crystal & space group & theory & remark & ΔH_mix relative to YPt₂Pd (P4/mmm) and ScPt₂Pd (P4/mmm) [meV per atom] \\
\hline
Pd₃Pt₆ScY₂ & C2/m, monoclinic & WC & doubtful: it includes the strain energy of another functional's geometry & 9.262 \\